PBEsol gives polar orthorhombic (Pca21) HfO₂ with Al on 3.12% of the cation sites and H on 1.56% of the anion sites (stress-free, one quasi-random Hf31AlO63H cell) a one third of the trace of the static dielectric tensor at fixed strain of 22.3, a static dielectric constant along the long a axis at fixed strain of 19.7, a strain-clamped static dielectric constant εbb of 24.7 and a static dielectric constant along the polar c axis at fixed strain of 22.6.

HISS gives B_C + H near the 4H-SiC/SiO₂ interface (polar faces) (3.8 Å into the 4H-SiC from interface 1, the Si face, (0001), of 4H-SiC against SiO2) (remark: one site in one model; the passivant doesn't stay bonded at the defect; not checked against measurements) a H binding energy Eb (free-atom reference, positive if bound, EF at the 4H-SiC CBM) of 0.83 eV.

HSE06 predicts that a pair made of F incorporated on the N sublattice and In incorporated on the Ga sublattice in GaN (charge +1, spin 1/2, about Cs symmetry, nucleus: N with 3 Ga at 1.92 to 1.93 Å and 1 In at 2.12 Å, 2.12 Å from the atom with the most spin, mean of 2 alike) (remark: this charge is never the stable one) has an atomic p spin population ρp (PAW sphere) of 0.038 electrons.

harmonic transition-state theory on r²SCAN+rVV10//rev-vdW-DF2 predicts that the reaction SiHCl₃* → SiCl₃* + H* on Ni-terminated δ-Ni₂Si(100) (axes b < a < c) precovered with 5.7 Cl per nm² (1.05 nm² cell) (remark: the same calculation in rev-vdW-DF2 missed its lab check on clean surfaces' barriers; may be too fast, as any rise to the separated fragments isn't counted) has a log₁₀ of the forward rate constant kf (s⁻¹) at 200 °C of 10.8, a log₁₀ of the forward rate constant kf (s⁻¹) at 300 °C of 11.2, a log₁₀ of the forward rate constant kf (s⁻¹) at 400 °C of 11.5 and a log10 γ (reaction probability per gas-phase collision with the surface, no blocking by the layer, 300 °C) of 0.0.

rev-vdW-DF2 gives the reaction Ru(C2H5)Cp(CO)2* → RuCp(CO)2* + C2H5* on Ru(10-15) precovered with 1.8 (Cp) per nm² (1.69 nm² cell) (remark: this method missed its lab check on clean surfaces' barriers; the barrier may be far too high, as the path may not begin at the reactant's lowest pose; it binds differently on the clean surface) a ΔETS relative to the clean surface (gas-phase reference for both) of 0.33 eV.

r²SCAN molecular dynamics gives one impact of a neutral 15 eV Ar atom on initially clean Si(100)-p(2×2) buckled-dimer surface with F at a coverage of 13.5 × 10¹⁴ cm⁻² (incident along the normal, on a line that passes 0.72 Å from F 1.0 Å above the top and 1.81 Å from Si 0.2 Å below the top, slab at 0 K, at the moment of the greatest force on the projectile) (remark: one trajectory, not a mean) a projectile force F_proj of 18.0 eV/Å, a projectile–F nearest-neighbor distance of 1.71 angstrom, a height of the topmost host atom minus that of the projectile of -2.24 angstrom and a projectile kinetic energy of 7.09 eV.

PBEsol predicts that Al migration by the vacancy mechanism in CaF2 in Fm-3m (path: the lowest for long-range travel, on Ca's site, paired with a vacancy of Ca, charge -1) (remark: a rival form or path lies close; not checked against measurements) has a pressure derivative of the migration barrier, dE_m/dP of 6.9 Å^3, a minimum ∂Em/∂ε_biax over orientations, (001) plane, tensile strain positive of -105 meV/%, a dE_m/dε for in-plane biaxial strain, (001) plane (ε > 0 in tension, max. over orientations) of 36 meV/%, a lower limit over orientations of the slope of hopping barrier versus tensile strain, uniaxial loading along [110] of -80 meV/% and an upper limit over orientations of the slope of hopping barrier versus tensile strain, uniaxial loading along [110] of 99 meV/%.

r²SCAN on HSE06 geometries predicts that a pair made of C incorporated on the O sublattice and Ge incorporated on the Al sublattice in sapphire (Al₂O₃) (charge 0, spin 1/2, about C1 symmetry, nucleus: O with 4 Al at 1.86 to 1.99 Å, 2.74 Å from the atom with the most spin, mean of 2 alike) (remark: in a test radical the isotropic part was over 25% off the all-electron value) has a ¹⁷O hyperfine coupling (Axx + Ayy + Azz)/3 of -28.4 MHz and an electron–nuclear dipolar coupling constant T for ¹⁷O (A∥ = A_iso + 2T) of -6.49 MHz.

optB88-vdW//rev-vdW-DF2 gives the dissociation of adsorbed SiH₃Cl into adsorbed SiH₃ and adsorbed Cl on the Si-terminated (111) surface of NiSi₂ precovered with 9.5 Cl per nm² (1.15 nm² cell) (remark: not checked against measurements; the surface itself rearranges; the layer rearranges into a higher form than its reference, and a lower one may exist) a ΔE_rxn (species adsorbed separately) of 1.21 eV.

r²SCAN on r²SCAN+rVV10 geometries gives a surface O atom (bonded to Si, and to Hf of the adsorbate; 0.3 Å below the adsorbate-free surface's top heavy atom) beside the adsorbed product of the step O-HfCl3* + Me2NNH2 → O-HfCl2(NHNMe2)* + HCl (earlier: HfCl4 binds at O-H and loses Cl as HCl) on α-cristobalite SiO2(101) with 4.9 single silanols per nm² (coverage 0.61 per nm²) (remark: the product may have lower forms) a Bader charge on O in the ground state of -1.45 e and a net Bader charge of the core-ionized oxygen atom, core-hole charge included of -0.83 e.

r2SCAN predicts that an O atom (bonded to 3 Ga at 1.84 to 2.05 Å) in amorphous Ga-Zn oxide (Ga:Zn = 5:1) (defect-free, quenched sample 8) (remark: such values missed their lab check; a learned potential made the glass) has a NQCC C_Q for ¹⁷O of 5.15 MHz and an EFG asymmetry parameter η of 0.68.

HSE06 gives Nb incorporated on the Li sublattice in LiNbO3-type LiTaO₃ (remark: less sure for a partly filled d or f shell; the host's gap is unsure) a transition level (3+/4+) above Ev of 3.79 eV and a transition level (3+/4+) below Ec of 1.64 eV.